Calculated properties

r2SCAN+rVV10 on rescaled PBEsol geometries predicts that the ledge along [1-11] on the (110)-oriented surface of tungsten (W) (space group No. 229) (1 ML high, unreconstructed) (remark: not checked against measurements; not resolved from the numerical error) has a step-step interaction coefficient A (energy per unit length A/w², terrace width w) of 11 meV Å.
r2SCAN+rVV10 on rescaled PBEsol geometries predicts that the ledge along [1-11] on the (110)-oriented surface of tungsten disilicide (WSi2) (C11b type, unreconstructed surface, single-layer step) (remark: not checked against measurements; not resolved from the numerical error) has a step-step interaction coefficient A (energy per unit length A/w², terrace width w) of -53 meV Å.
LDA on rescaled PBEsol geometries gives the step along [011] on the (100) surface of Pt (space group Fm-3m) (unreconstructed, one layer high) (remark: not checked against measurements; not converged with the slab's thickness or the k-mesh; fitted to a few narrow terraces) a step-step interaction coefficient A (energy per unit length A/w², terrace width w) of 704 meV Å.